Calculated properties

silver sulphide in #63, uniaxial strain ε = -3% along [100] by MACE-MPA-0+D3(BJ) (machine-learned potential) (remark: doubtful: it relaxed to a cell whose proportions differ from the given one's by over 8%) → energy difference ΔE with respect to the unstrained lattice 4.042 meV atom⁻¹, uniaxial stress (tension positive) -2.210 GPa
BST50 in #99, biaxial ε_∥ = +3%, (001) plane by WC → electron band mass 0.59 m₀
Cu4MnFe3O8 in #166 by PBE+U → magnetization M 0.06 μB per atom
Cs2SnBr3I3 in #42, [001], [010] shear strain component = +4.5% by PBEsol → average nearest-neighbor distance ⟨d_NN⟩ 2.988 angstrom, minimum distance from I to its nearest neighbors 2.848 angstrom, largest I–ligand distance in the first coordination shell 2.857 angstrom
Sn2GeSi in P3m1, +1.5% biaxial strain in the (0001) plane, other dimensions held by LDA → frequency of the lowest Γ-point optical mode (negative values denote imaginary frequencies) 46.56 cm^-1
TlVCGe in #160 by PET-OMat-S (machine-learned potential) → V/N 21.1 Å3/atom
lanthanum lutetium oxide in #167, 12 GPa by PBEsol → lattice constant a 5.844 angstrom, unit-cell edge length c 13.69 angstrom, crystallographic density D_x 8.909 g/cm^3, average nearest-neighbor distance ⟨d_NN⟩ 2.164 angstrom, minimum distance from La to its nearest neighbors 2.277 angstrom, largest La–ligand distance in the first coordination shell 2.277 angstrom
Ir4Ni4Ge3Si5 in Pm, +5.4% shear strain between [100] and [001] by r²SCAN → density of electronic states g(E) within roughly 0.4 eV on either side of the Fermi level 0.313 states/eV per atom